β-Al0.25In0.25Ga1.5O3/β-Al1.5In0.5O3 on β-Al0.5Ga1.5O3(010) was studied in a dielectric-dependent hybrid + SOC (remark: this method failed a lab check: barrier for holes), where its hole barrier from the first layer into the second equals 0.294 eV.